Calculated properties

We ran r²SCAN on YbO(OH) in P21/m and found that its electron mass (along a) is 11 m_e and its electron mass (along b) is 28 m_e.